As4 Ga1 In4 Sb1 in I-4m2, under biaxial strain of +1.5% in the (001) plane by DFT-r2SCAN -> volume per atom 29.0 A^3/atom
Ge1 Ru1 V1 in P-6m2 by DFT-r2SCAN -> ρλ perpendicular to the c-axis 12.07 10⁻¹⁶ Ω m², ρ × λ parallel to the c axis 5.892 10⁻¹⁶ Ω m²